Task: estimate the optB88-vdW on rev-vdW-DF2 geometries result for an ordered monolayer of the thiol C6HF5S (R-SH → RS* + H*, R = pentafluorophenyl, H* on a surface anion) on clean monoclinic HfO$_2$(001) (grafting density 1.9 molecules/nm², 1 per simulation cell) (remark: this kind of calculation missed its lab check; such changes were mostly too negative; the surface may rebuild to a lower form; the reference surface relaxed to a lower form).
Answer: change in work function on coating (the step in the vacuum level, with no band bending) 0.44 eV

Task: estimate the rev-vdW-DF2 result for the band of the O-H stretch of hydrogen-bonded OH bonded to Si (the higher in wavenumber of 2 such; one mode per cell) at the reacting site after the step O-H* + SiMe3(NC4H8) → O-SiMe2(NC4H8)* + CH4 on SiO$_2$(101) (α-cristobalite, 4.9 single silanols/nm²) (1.6 nm² surface cell) (remark: the product may have lower forms).
Answer: mean length of the stretching bonds 0.990 Å

Task: estimate the r²SCAN+rVV10 result for a neutral S atom on N's site in clean AlN (10-10) facet (1.23 nm² supercell) (remark: the reference's carrier lies at the surface, so it depends on that one's depth).
Answer: Bader charge of the S atom (in the top atomic layer) -1.66 e, Bader charge of the S atom (in the second atomic layer) -1.74 e, Bader charge of the S atom (in the third atomic layer) -1.75 e, Bader charge of the S atom (in the fourth atomic layer) -1.75 e and Bader charge of the S atom (in the sixth atomic layer) -1.75 e

Q: What does RPBE//rev-vdW-DF2 give for SiH$_3$ on F-precovered Ru(0001) (11.8 F/nm²) (supercell area of 1.02 nm²) (remark: the same calculation in rev-vdW-DF2 missed its lab check on clean surfaces; an adsorbed state may be short-lived)?
A: The formation energy (against SiH4(g) and H2(g)) is -0.18 eV and the change in adsorption energy from the clean surface (positive if weaker) is 1.78 eV.

Task: estimate the HSE06 result for Be incorporated on the Ga sublattice paired with Al incorporated on the Ga sublattice in wurtzite gallium nitride (total magnetic moment 1 μB for q = 0 and 0 μB for q = -1) (remark: such barriers missed their lab check, and real ones can be far lower).
Answer: classical capture barrier from the configuration-coordinate curves (electron capture at charge 0) 1.26 eV

Q: What does HISS give for a Ge vacancy near the SiO$_2$/relaxed Si$_{0.25}$Ge$_{0.75}$(001) interface (9.0 Å into the Si$_{0.25}$Ge$_{0.75}$ from interface 2, site bonded to 3 Ge + 1 Si, E$_F$ at the Si$_{0.25}$Ge$_{0.75}$ VBM, vs. Ge) (remark: one site in one model; a nearby site is lower; a lower state of another sort isn't counted; not checked against measurements)?
A: The formation energy (charge 0) is 4.19 eV and the formation energy (charge -1) is 4.50 eV.

Task: estimate the r²SCAN on HSE06 geometries result for Tc incorporated on the Ti sublattice in rutile (titanium dioxide) (charge -1, spin 1, about D2h symmetry, nucleus: Ti with 6 O at 1.86 to 2.05 Å, 2.84 Å from the atom with the most spin, mean of 2 alike).
Answer: net spin on the atom (in its Voronoi cell) -0.051 electrons

Task: estimate the r²SCAN on HSE06 geometries result for Si incorporated on the Al sublattice paired with Cl incorporated on the O sublattice in α-alumina (charge +1, spin 1/2, about C1 symmetry, nucleus: O with 1 Si at 1.68 Å and 3 Al at 1.88 to 2.12 Å, 1.68 Å from the atom with the most spin) (remark: this charge is never the stable one; in a test radical the isotropic part was over 25% off the all-electron value).
Answer: isotropic ¹⁷O hyperfine coupling a -94.2 MHz and axial ¹⁷O hyperfine coupling b (A∥ = a + 2b) -8.40 MHz

Q: What does LAK on r²SCAN geometries give for a Ga atom (bonded to 5 O at 1.88 to 1.95 Å) in amorphous InGaO_x (In/Ga = 1/5) (undefected host, quenched structure no. 8) (remark: such values missed their lab check; a learned potential made the glass)?
A: The quadrupole coupling C_Q of ⁷¹Ga is 18.2 MHz.

Q: What does rev-vdW-DF2 give for CHCCHCCH* + O* → CHCCHCC* + OH* on Ir(100) (remark: not checked against measurements)?
A: The reaction energy (each species adsorbed separately) is 0.25 eV.

Q: What does HSE06 give for Si incorporated on the Hf sublattice paired with La incorporated on the Hf sublattice in ordered Hf$_{0.5}$Zr$_{0.5}$O$_2$ (Pc) (polar orthorhombic phase, Hf and Zr in alternate (001) planes, charge 0, spin 1/2, about C1 symmetry, nucleus: Si with 4 O at 1.66 to 1.69 Å, part of the defect, 3.0 Å from the atom with the most spin) (remark: a lower, rearranged state exists)?
A: The net spin on the atom (in its Voronoi cell) is -0.003 electrons, the net s spin on the atom (in its PAW sphere) is -0.001 electrons, the net p spin on the atom (in its PAW sphere) is -0.003 electrons and the net d spin on the atom (in its PAW sphere) is 0.001 electrons.

Task: estimate the r²SCAN+rVV10 result for the reaction O-SnBr3* + H2O → O-SnBr2(OH)* + HBr (co-reactant's ligand exchange; following O-H* + SnBr4 → O-SnBr3* + HBr; the grafted Sn is bonded to three O of the surface) on amorphous InGaZnO4 with 6.9 OH per nm² (1.16 nm² cell) (remark: one patch of a glass that a learned potential made; other bonds change too).
Answer: zero-point correction to the reaction energy (from the separated reactants to the separated products) -0.06 eV

Q: What does r²SCAN+rVV10 give for the reaction N-SiI3* + NH3 → N-SiI2(NH2)* + HI (co-reactant's ligand exchange; following N-H* + SiI4 → N-SiI3* + HI; the grafted Si is bonded to one NH of the surface) on β-Si$_3$N$_4$(0001) surface with 6.0 NH$_2$/nm² and 6.0 NH/nm² (cell area 1.50 nm²)?
A: The change in the cell's outward dipole (after the step, with any gaseous product gone, from the surface before the step) is -0.02 e Å.

Q: What does HSE06 give for P incorporated on the Al sublattice in ordered In$_{0.25}$Al$_{0.75}$As (P-43m) (ordered phase of the alloy)?
A: The emission width at 300 K (hole capture at charge 0) is 0.24 eV.

Task: estimate the optB88-vdW on rev-vdW-DF2 geometries result for an ordered monolayer of the carboxylic acid C8H8O2 (R-COOH → RCOO* + ½ H2, R = benzyl) on clean Mo(110) (grafting density 4.09 molecules/nm², 2 per simulation cell) (remark: not checked against measurements; a carboxylate has bent over, and binds through its carbon too).
Answer: reaction energy per molecule (from the uncoated surface and the gas, negative if favourable) -2.87 eV

Task: estimate the HSE06-D3(BJ)//r²SCAN+rVV10 result for a neutral Sb atom on Si's site in clean Si(001)-2×1, with its top layer of P (2.36 nm² cell) (remark: r2SCAN+rVV10 missed its lab check; a carrier lies partly on the slab's underside; a state is metallic, and so sensitive to the k-mesh; includes a rearrangement of the surface; its electronic state is in doubt).
Answer: segregation energy from the ninth atomic layer to the third atomic layer (under a dimer row) (negative if favourable) 0.08 eV